Calculated properties

crystal & theory & activation energy from the adsorbed reactant [eV] \\
\hline
elementary step CHNH2* + * → CNH2* + H* on Ru(10-11) & RPBE//rev-vdW-DF2 & 0.44 \\